tetragonal palladium sulfide, Pd-site Zn (site 3 of 3), 1 of 16 replaced | r2SCAN0 | computed largest spacing between adjacent energy levels near the Fermi level 1.799 eV | computed HOMO-LUMO energy gap ΔE_HL 1.799 eV; vs measured: undoped PdS (P42/m): band gap 1.6 eV